Formula, Method, ρ_calc [g/cm3], E_coh [eV atom⁻¹], expt.
CrVO4-type InPO₄, r²SCAN+rVV10, 4.85, 5.23, density 4.9 g/cm³